Crystal, Symmetry, Functional, Calculated smallest direct gap [eV]
Cs2TeCl4I2, "I4/mmm, no. 139", DFT (PBEsol), 1.948